ordered In0.5Ga0.5Sb0.5As0.5 (space group R3m) / DFT-PBE / formation energy: -0.13 eV/atom
dimagnesium carbide (space group Fm-3m), -1.2% uniaxial strain along [001] / PBE0@PBE / calculated smallest direct gap: 2.936 eV